Computed values

Crystal; Space group; Case; Method; Remark; Result; expt.
V6C3N; R3; -; PET-MAD-S 1.6 (machine-learned potential); without LO-TO splitting; highest phonon wavenumber at q = 0 (without LO–TO splitting) 698 cm^-1; -
Ti2CuAl4; R-3m, #166; -; GGA-PBEsol; -; enthalpy of formation -0.11 eV atom⁻¹; -
BaEuIrZn6; P3m1; on the lattice of BaCaIrZn6; HSE; -; net magnetic moment μ 0.81 μB/atom; -
Pb2H7NS; Cc, #9; -; rVV10; -; enthalpy of formation -0.05 eV atom⁻¹; -
CrSnS2; R-3m, #166; FM configuration; PBEsol+SOC; -; net magnetic moment μ 0.73 μB/atom; -
Cu4ZrSnO6; Cm; -; r²SCAN; -; enthalpy of formation -1.33 eV atom⁻¹; -
strontium indate; I4/mmm, #139; -; HSE06+D3(BJ); -; calculated bandgap energy 2.23 eV; SrIn2O4 (tunnel structure, Pnma): band gap 3.6 eV
LuSe5; Cmcm; +3% biaxial strain in the (010) plane, other dimensions held; TM; -; calculated bandgap energy 0.00 eV; -